Computed values

crystal & system & functional & remark & ferroelectric switching barrier [meV per formula unit] \\
\hline
calcium-doped ZrO2 in the polar Pca2_1 phase, Ca on 3.12% of cation sites with compensating V_O on 1.56% of O sites & (001) film, 0% biaxial strain, Zr31CaO63 SQS cell, homogeneous polarization switching with polar and spacer layers interchanged & HSE06 on r2SCAN+rVV10 geometries & not checked against measurements & 39.8 \\